Computed values

With HSE06, we obtain for a substitutional Nd impurity at the Al site in Al$_{2}$Si$_{2}$O$_{7}$ in C2/c (remark: 4f levels left out) a transition level above valence band (+1/0) of 0.80 eV, a transition level below conduction band (+1/0) of 6.38 eV, a transition level above valence band (0/-2) of 6.31 eV and a transition level below conduction band (0/-2) of 0.88 eV.